Q: What does r2SCAN+rVV10 with HSE06 band edges give for Sc2O2S(0001) [P63/mmc] deposited on PbSe(100) [Fm-3m] (remark: this method missed its lab check)?
A: The band offset CBM(Sc2O2S) − CBM(PbSe) is 1.75 eV.

Task: estimate the r2SCAN+rVV10 with HSE06 band edges result for SnS2(0001) [P-3m1] deposited on Ge4As2Te7(0001) [R-3m].
Answer: band offset CBM(SnS2) − CBM(Ge4As2Te7) -0.07 eV